Computed values

PdNi3Si4 (Amm2) (+1% biaxial strain in the (100) plane) was studied in HSE, where its density of states within about 0.2 eV of the Fermi level equals 0.196 states/eV per atom. Within EAM (force field), Zr4PdPt (P4/mmm) is found to have a shear modulus (Hill average) of 26.55 GPa, a Young's modulus (Hill average) of 74.44 GPa, an elastic constant C11 of 137.1 GPa, an elastic constant C12 of 114.7 GPa, an elastic constant C13 of 124.7 GPa and an elastic constant C33 of 139.4 GPa. Au4GeBi2S (I4/mmm) was studied in GGA-PBEsol, where its volume equals 20.9 Å³ per atom. SnSi3C6 (Cm) (at 10 GPa) was studied in HSE, where its density of states within about 0.2 eV of the Fermi level equals 0.118 states/eV per atom. Al3P2As (P3m1) was studied in GFN1-xTB (tight binding), where its volume equals 21.5 Å³ per atom. CuAlCOCl4 (P-1) (+1% uniaxial strain parallel to [100]) was studied in r2SCAN+D4, where its energy relative to the unstrained cell equals 0.144 meV/atom and its uniaxial stress, positive in tension equals 0.145 GPa. BeCd3Te2Se2 (Cmm2) was studied in GGA-PBEsol (remark: doubtful), where its static dielectric constant equals 11.3. Ti4B3C (Cm) was studied in SevenNet-l3i5 (machine-learned potential), where its bulk modulus equals 215 GPa. Within evGW0@r2SCAN, GaSnIO6 (P312) is found to have a calculated band gap of 2.79 eV. Nb2WAl (P4/mmm) was studied in HSE, where its calculated band gap equals 0.00 eV. Within PET-MAD-S 1.6 (machine-learned potential), MgCdHg2Se4 (Pm) is found to have a shear modulus (Hill average) of 13.69 GPa, a Young's modulus (Hill average) of 37.42 GPa, a Poisson's ratio (Hill average) of 0.366, a longitudinal speed of sound in a polycrystal of 3.241 km/s, a transverse speed of sound in a polycrystal of 1.488 km/s and an elastic Debye temperature of 163.1 K. NaTaOCl4 (C2) (-2.4% (100) biaxial strain, out-of-plane dimension fixed) was studied in r2SCAN+D3(BJ), where its lowest optical phonon at the zone centre (negative if imaginary) equals 29.37 cm⁻¹. AgCu2SbTe4 (I-42m) was studied in PET-MAD-S 1.6 (machine-learned potential), where its lowest optical phonon at the zone centre (negative if imaginary) equals 28.38 cm⁻¹, its mean lattice thermal conductivity at 300 K equals 1.509 W/(m K), its lattice thermal conductivity across the c axis at 300 K equals 1.755 W/(m K), its lattice thermal conductivity along the c axis at 300 K equals 1.018 W/(m K) and its mean lattice thermal conductivity at 300 K with a single isotope of each element equals 1.515 W/(m K). Within PET-OMat-S (machine-learned potential), Co3AlNi2 (P3m1) is found to have an elastic constant C44 of 78.42 GPa, a Poisson's ratio (Hill average) of 0.282, a longitudinal speed of sound in a polycrystal of 5.986 km/s, a transverse speed of sound in a polycrystal of 3.297 km/s and an elastic Debye temperature of 487.9 K. Rb2KTlCl4 (P2/m) was studied in HSE06+BSE, where its binding energy of the lowest direct exciton equals 0.967 eV, its energy of the lowest bright exciton equals 4.137 eV and its refractive index at 589 nm with excitons equals 1.894. Within HSE, YPt3P (P4mm) (biaxial ε∥ = -2%, (001) plane) is found to have a volume of 16.8 Å³ per atom.